ωB97X-D3(BJ) predicts that the gas-phase reaction Mo(MeCp)(CO)(NO) + SiH(OSiH3)3 → MoH(Si(OSiH3)3)(MeCp)(CO)(NO) (second reactant: a molecular model of a hydride; surface modeled: silica) (remark: the bond is only partly broken in the product) has a Hirshfeld atomic charge q(Mo) in the product of 0.34 e.